Co$_{3}$HfSc$_{2}$ (space group P4/mmm, #123) / r²SCAN / σ$_{abs}$/V for a small spherical nanoparticle in water at λ = 400–700 nm 11 μm²/μm³ / σ$_{abs}$/V for a small spherical nanoparticle in water at λ = 700–1350 nm 7.5 μm²/μm³
NbTaSe (space group P4/nmm, #129) / r2SCAN+rVV10 / mean Ta Bader volume 17.3 Å^3 / mean Nb Bader volume 15.8 Å^3 / mean Se Bader volume 23.4 Å^3
La3Ni2Pt13 (space group P6/mmm) / r²SCAN / mean La Bader volume 19.9 Å^3 / mean Ni Bader volume 11.5 Å^3 / mean Pt Bader volume 18.6 Å^3
LaPdAl3 (space group I-4m2) / r²SCAN / EFG V$_{zz}$ (La) 3.47 ×10²¹ V/m² / La quadrupolar asymmetry parameter η$_{Q}$ 0.00 / magnitude of the La quadrupole coupling constant 17.3 MHz / maximum lanthanum nuclear quadrupole resonance (NQR) frequency 3.70 MHz / EFG V$_{zz}$ (Pd) -3.30 ×10²¹ V/m² / Pd quadrupolar asymmetry parameter η$_{Q}$ 0.00
MnNi5Sb (space group P4/mmm) / r²SCAN / mean Mn Bader volume 10.1 Å^3 / mean Ni Bader volume 12.2 Å^3 / mean Sb Bader volume 20.3 Å^3
RuV$_{2}$Ge (space group P2$_{1}$/m, #11) / r²SCAN / ρλ along the worst axis 30.8 ×10⁻¹⁶ Ω m²
Mn$_{3}$Fr$_{2}$Cl$_{8}$ (space group C2/m, #12) / HSE / computed band-gap energy 4.57 eV
ZnRh$_{2}$Mn (space group Fm$\bar{3}$m, #225) / r²SCAN / bulk elastic modulus 187 GPa
GaPt$_{2}$Ti$_{2}$Sb (space group I$\bar{4}$2d, #122) / r²SCAN / hole eff. mass (ab plane) 1.5 mₑ / hole eff. mass (c direction) 1.6 mₑ
PtPd$_{2}$La (space group P4/mmm, #123) / r²SCAN / La 5d PDOS at E$_{F}$ (states/eV/La atom) 0.30 / La 4f PDOS at E$_{F}$ (states/eV/La atom) 0.025 / Pd 4d PDOS at E$_{F}$ (states/eV/Pd atom) 0.079 / Pt 5d PDOS at E$_{F}$ (states/eV/Pt atom) 0.12
CsRbHfO3 (space group Cmcm) / r2SCAN shifted to the HSE06 gap / direct optical absorption onset E$_{onset}$ at 1 μm⁻¹ 5.44 eV / computed absorption onset energy minus bandgap 0.62 eV / direct optical absorption onset E$_{onset}$ at 10 μm⁻¹ 6.32 eV / absorption coefficient at 589 nm from direct transitions 0.00 per μm / theoretical maximum power conversion efficiency of a 0.5 μm thick solar cell from direct absorption 0.0 %
Ga$_{2}$InIr$_{2}$NiZr$_{3}$ (space group Amm2, #38) / r²SCAN / L* 77 / a* value 1 / yellowness (b*) -1 / C*$_{ab}$ 2
K3FeNp2O9 (space group P-3m1) / r²SCAN / magnetic moment per atom 0.00 Bohr magnetons per atom
alpha-quartz BeF2 (space group P3121) / r²SCAN / hole eff. mass (ab plane) 20 mₑ / hole eff. mass (c direction) 6.6 mₑ
Au$_{4}$Pd$_{5}$Fe (space group P4/mmm, #123) / r²SCAN / plasma energy ħω_p 5.42 eV / root-mean-square Fermi velocity 6.09 ×10⁵ m/s / ρ$_{0λ}$ product 11.3 ×10⁻¹⁶ Ω m² / smallest principal plasma frequency 4.16 eV / largest principal plasma frequency 5.95 eV / ρ$_{0λ}$ along the best axis 9.02 ×10⁻¹⁶ Ω m²
CuCs$_{2}$Sb (space group Cmcm, #63) / r2SCAN+rVV10 / m$_{h}$* along a 1.3 mₑ / hole eff. mass (c direction) 2.6 mₑ / b-axis hole mass m$_{h}$,b 7.7 mₑ